DFT results

ScZn2 (space group P6/mmm) by r²SCAN -> N(E) within ~0.2 eV of E_F 0.600 states/eV per atom, avg. Fermi velocity v_F 5.309 10⁵ m/s, free-carrier plasma energy averaged over all directions 5.674 eV, basal-plane Drude plasma energy ħω_p 4.885 eV, Drude plasma energy ħω_p along the c axis 6.990 eV, ρ × λ (directional average) 9.918 10⁻¹⁶ Ω m²